With r2SCAN with spin-orbit coupling, we obtain for Ge2MoN4 (P-6m2) (temperature: 300, doping: 20) a conductivity effective mass at an electron concentration of 10²⁰ cm⁻³ and 300 K of 0.61 m_0, an n-type PF_max (300 K, τ = 10 fs) of 7.2 μW/(cm K²), a doping-optimised n-type power factor along the most favourable axis at 300 K for a 10 fs scattering time of 10.7 μW/(cm K²), a p-type conductivity mass at 300 K and a doping level of 10²⁰ cm⁻³ of 1.77 m_0, a maximum p-type power factor at 300 K (τ = 10 fs) of 4.0 μW/(cm K²) and a maximum p-type power factor along the best axis at 300 K (τ = 10 fs) of 4.6 μW/(cm K²).